Simulation summary

1. an adlayer of acac on Ru(0001), 1.59 nm² cell, acac: acetylacetonate: optB88-vdW//rev-vdW-DF2 (remark: not checked against measurements) ΔE_f per adsorbate at θ = 4.4 nm⁻² (ref. CH4(g), H2O(g), H2(g)) 4.37 eV
2. N(CH3)2-covered Si-terminated NbSi2(10-12), 1.53 nm² cell: optB88-vdW//rev-vdW-DF2 (remark: not checked against measurements; the surface itself rearranges) ΔE_f per adsorbate at θ = 4.6 nm⁻² (ref. CH4(g), NH3(g), H2(g)) 0.97 eV, ΔE_f per adsorbate at θ = 5.2 nm⁻² (ref. CH4(g), NH3(g), H2(g)) 1.14 eV, ΔE_f per adsorbate at θ = 5.9 nm⁻² (ref. CH4(g), NH3(g), H2(g)) 1.34 eV
3. adlayer of iPr-amd on Al/Co-terminated CoAl(110), 1.6 nm² cell, iPr-amd: N,N'-diisopropylacetamidinate: optB88-vdW//rev-vdW-DF2 (remark: not checked against measurements; the program warned about an electronic state) ΔE_f per adsorbate at θ = 0.6 nm⁻² (ref. CH4(g), NH3(g), H2(g)) 5.01 eV
4. N adatom layer on NiAl(110) terminated by both Al and Ni atoms, 0.94 nm² cell: optB88-vdW//rev-vdW-DF2 (remark: not checked against measurements; the surface itself rearranges; lies above a mixture of thinner and denser layers in rev-vdW-DF2) mean energy of formation per adsorbate from N2(g) at 8.5 per nm² -0.24 eV
5. N* adlayer on a tetragonal MoSi2(110) slab (Mo/Si termination), 1.25 nm² cell: rev-vdW-DF2 (remark: not checked against measurements; the surface itself rearranges; may be far too high, as forms that rebuild the surface were set aside) mean energy of formation per adsorbate from N2(g) at 12.0 per nm² -0.47 eV, mean energy of formation per adsorbate from N2(g) at 13.6 per nm² -0.38 eV, mean energy of formation per adsorbate from N2(g) at 16.8 per nm² -0.11 eV
6. N overlayer of adatoms on Al-terminated Al3Ti(110), 1.4 nm² cell: r2SCAN+rVV10//rev-vdW-DF2 (remark: not checked against measurements; the surface itself rearranges; lies above a mixture of thinner and denser layers in rev-vdW-DF2; may be far too high, as forms that rebuild the surface were set aside) mean energy of formation per adsorbate from N2(g) at 10.7 per nm² -1.64 eV, mean energy of formation per adsorbate from N2(g) at 13.6 per nm² -1.63 eV
7. an adlayer of acac on Cu(111), 1.41 nm² cell, acac: acetylacetonate: RPBE//rev-vdW-DF2 (remark: not checked against measurements) ΔE_f per adsorbate at θ = 5.0 nm⁻² (ref. CH4(g), H2O(g), H2(g)) 8.05 eV
8. CN-covered Si-terminated Mo5Si3(110), 1.01 nm² cell: optB88-vdW//rev-vdW-DF2 (remark: not checked against measurements; the surface itself rearranges; at best metastable in rev-vdW-DF2; lies above a mixture of thinner and denser layers in rev-vdW-DF2) ΔE_f per adsorbate at θ = 11.9 nm⁻² (ref. CH4(g), NH3(g), H2(g)) 2.85 eV
9. an adlayer of SiH on Si-terminated IrSi(011) (axes b < a < c), 1.57 nm² cell: optB88-vdW//rev-vdW-DF2 (remark: not checked against measurements; at best metastable in rev-vdW-DF2; lies above a mixture of thinner and denser layers in rev-vdW-DF2) average formation energy per adsorbate at a coverage of 11.4 nm⁻², relative to gas-phase SiH4 and H2 -0.42 eV
10. an adlayer of CHC on Al/Ru-terminated RuAl(110), 1.01 nm² cell: RPBE//rev-vdW-DF2 (remark: not checked against measurements) average formation energy per adsorbate at a coverage of 1.0 nm⁻², relative to gas-phase CH4 and H2 3.00 eV, average formation energy per adsorbate at a coverage of 2.0 nm⁻², relative to gas-phase CH4 and H2 2.93 eV, average formation energy per adsorbate at a coverage of 3.0 nm⁻², relative to gas-phase CH4 and H2 2.96 eV, average formation energy per adsorbate at a coverage of 3.9 nm⁻², relative to gas-phase CH4 and H2 2.94 eV, average formation energy per adsorbate at a coverage of 4.9 nm⁻², relative to gas-phase CH4 and H2 3.13 eV, average formation energy per adsorbate at a coverage of 5.9 nm⁻², relative to gas-phase CH4 and H2 3.22 eV
11. CH3C* on Al-terminated θ-CuAl2(001), 1.46 nm² cell: RPBE//rev-vdW-DF2 (remark: not checked against measurements; the surface itself rearranges) average formation energy per adsorbate at a coverage of 5.5 nm⁻², relative to gas-phase CH4 and H2 1.97 eV, average formation energy per adsorbate at a coverage of 6.8 nm⁻², relative to gas-phase CH4 and H2 2.35 eV, average formation energy per adsorbate at a coverage of 8.2 nm⁻², relative to gas-phase CH4 and H2 2.61 eV, average formation energy per adsorbate at a coverage of 8.9 nm⁻², relative to gas-phase CH4 and H2 2.86 eV, average formation energy per adsorbate at a coverage of 9.6 nm⁻², relative to gas-phase CH4 and H2 3.08 eV, average formation energy per adsorbate at a coverage of 10.9 nm⁻², relative to gas-phase CH4 and H2 3.43 eV
12. an adlayer of acac on Ni/Si-terminated NiSi(010) (axes b < a < c), 1.73 nm² cell, acac: acetylacetonate: rev-vdW-DF2 (remark: not checked against measurements; a forced packing, past saturation) ΔE_f per adsorbate at θ = 4.0 nm⁻² (ref. CH4(g), H2O(g), H2(g)) 4.04 eV, ΔE_f per adsorbate at θ = 4.6 nm⁻² (ref. CH4(g), H2O(g), H2(g)) 4.45 eV
13. an adlayer of HCOO on Mo(111), 1.2 nm² cell: optB88-vdW//rev-vdW-DF2 (remark: the surface itself rearranges; a forced packing, past saturation) ΔE_f per adsorbate at θ = 12.5 nm⁻² (ref. H2O(g), CH4(g), H2(g)) 1.00 eV
14. an adlayer of atomic H on Si-terminated C54-TiSi2(111), 1.36 nm² cell: optB88-vdW//rev-vdW-DF2 (remark: not checked against measurements; the surface itself rearranges) mean energy of formation per adsorbate from H2(g) at 13.2 per nm² -0.20 eV, mean energy of formation per adsorbate from H2(g) at 13.9 per nm² -0.19 eV, mean energy of formation per adsorbate from H2(g) at 17.6 per nm² -0.17 eV, mean energy of formation per adsorbate from H2(g) at 22.0 per nm² -0.16 eV, mean energy of formation per adsorbate from H2(g) at 23.5 per nm² -0.14 eV
15. adlayer of IrCp on Ir(111), 1.61 nm² cell: RPBE//rev-vdW-DF2 (remark: not checked against measurements) average formation energy per adsorbate at a coverage of 0.6 nm⁻², relative to bulk Ir and gas-phase CH4 and H2 6.00 eV, average formation energy per adsorbate at a coverage of 1.2 nm⁻², relative to bulk Ir and gas-phase CH4 and H2 6.11 eV, average formation energy per adsorbate at a coverage of 1.9 nm⁻², relative to bulk Ir and gas-phase CH4 and H2 6.18 eV, average formation energy per adsorbate at a coverage of 2.5 nm⁻², relative to bulk Ir and gas-phase CH4 and H2 6.34 eV, average formation energy per adsorbate at a coverage of 3.1 nm⁻², relative to bulk Ir and gas-phase CH4 and H2 6.64 eV, average formation energy per adsorbate at a coverage of 3.7 nm⁻², relative to bulk Ir and gas-phase CH4 and H2 6.93 eV
16. an adlayer of EtCp on Co/Si-terminated CoSi(100), 1.56 nm² cell: optB88-vdW//rev-vdW-DF2 (remark: not checked against measurements) average formation energy per adsorbate at a coverage of 0.6 nm⁻², relative to gas-phase CH4 and H2 5.57 eV, average formation energy per adsorbate at a coverage of 1.3 nm⁻², relative to gas-phase CH4 and H2 5.55 eV, average formation energy per adsorbate at a coverage of 1.9 nm⁻², relative to gas-phase CH4 and H2 5.61 eV, average formation energy per adsorbate at a coverage of 2.6 nm⁻², relative to gas-phase CH4 and H2 5.67 eV, average formation energy per adsorbate at a coverage of 3.8 nm⁻², relative to gas-phase CH4 and H2 6.25 eV
17. atomic boron overlayer on the rhodium (211) surface, 1.07 nm² cell: optB88-vdW//rev-vdW-DF2 (remark: the surface itself rearranges) average formation energy per adsorbate at a coverage of 23.4 nm⁻², relative to gas-phase BH3 and H2 -1.33 eV
18. surface-bound NH2 on the Si-terminated (112) plane of tetragonal-phase WSi2, 1.24 nm² cell: rev-vdW-DF2 (remark: not checked against measurements; the surface itself rearranges) average formation energy per adsorbate at a coverage of 13.7 nm⁻², relative to gas-phase NH3 and H2 -0.50 eV, average formation energy per adsorbate at a coverage of 16.1 nm⁻², relative to gas-phase NH3 and H2 -0.26 eV
19. adlayer of acac on Si-terminated PtSi(011) (axes b < a < c), 1.58 nm² cell, acac: acetylacetonate: r2SCAN+rVV10//rev-vdW-DF2 (remark: not checked against measurements; lies above a mixture of thinner and denser layers in rev-vdW-DF2) ΔE_f per adsorbate at θ = 3.2 nm⁻² (ref. CH4(g), H2O(g), H2(g)) 4.13 eV
20. scandium adatom layer on the Al3Sc(111) surface exposing both aluminum and scandium, 1.16 nm² cell: RPBE//rev-vdW-DF2 (remark: not checked against measurements) E_form per adsorbate (mean, 0.9 nm⁻², μ_Sc = bulk Sc) 0.41 eV, E_form per adsorbate (mean, 8.6 nm⁻², μ_Sc = bulk Sc) 0.03 eV, E_form per adsorbate (mean, 10.3 nm⁻², μ_Sc = bulk Sc) 0.02 eV, E_form per adsorbate (mean, 11.2 nm⁻², μ_Sc = bulk Sc) 0.10 eV, E_form per adsorbate (mean, 13.8 nm⁻², μ_Sc = bulk Sc) 0.34 eV
21. overlayer of H atoms on HfSi(210) (Si termination, b < c < a), 1.07 nm² cell: RPBE//rev-vdW-DF2 (remark: not checked against measurements) mean energy of formation per adsorbate from H2(g) at 16.8 per nm² 0.04 eV, mean energy of formation per adsorbate from H2(g) at 20.6 per nm² 0.10 eV
22. adlayer of atomic Si on Si-terminated ZrSi2(021) (axes c < a < b), 0.92 nm² cell: rev-vdW-DF2 (remark: not checked against measurements; lies above a mixture of thinner and denser layers in rev-vdW-DF2) average formation energy per adsorbate at a coverage of 4.4 nm⁻², relative to gas-phase SiH4 and H2 -0.37 eV, average formation energy per adsorbate at a coverage of 7.6 nm⁻², relative to gas-phase SiH4 and H2 -0.35 eV, average formation energy per adsorbate at a coverage of 8.7 nm⁻², relative to gas-phase SiH4 and H2 -0.30 eV, average formation energy per adsorbate at a coverage of 13.1 nm⁻², relative to gas-phase SiH4 and H2 -0.22 eV
23. C5H5 adsorbed on the Al/Ir-terminated IrAl(110) surface, 1.02 nm² cell: rev-vdW-DF2 (remark: not checked against measurements; a forced packing, past saturation) average formation energy per adsorbate at a coverage of 4.9 nm⁻², relative to gas-phase CH4 and H2 5.94 eV
24. an adlayer of OH on Co/Si-terminated CoSi2(110), 1.21 nm² cell: optB88-vdW//rev-vdW-DF2 (remark: not checked against measurements; the surface itself rearranges; may be far too high, as forms that rebuild the surface were set aside) average formation energy per adsorbate at a coverage of 14.0 nm⁻², relative to gas-phase H2O and H2 -0.85 eV